Computed values

* amorphous SiO2 surface with an OH density of 4.1 nm⁻², reaction O-H* + MoO2Cl2 → O-MoO2Cl* + HCl at a full inhibitor layer of dichlorodimethylsilane (bound by SiMe2Cl2 + H* → SiC2H6Cl* + HCl; 2.8 per nm²), less one molecule per cell,, 1.45 nm² slab cell, gas phase at 10 Pa: transition-state theory on ωB97M-V//r2SCAN+rVV10 (remark: not checked against measurements; one patch of a glass that a learned potential made; the slab has a lower form; with estimated vibrations) Arrhenius activation energy of the reaction from the adsorbed state (400 °C) 1.01 eV, log10 of the rate constant of the reaction from the adsorbed state in s⁻¹ (400 °C) 5.7, log10 of the reverse rate constant in s⁻¹ (400 °C) 8.5, log10 of the reaction probability per collision (400 °C) -6.6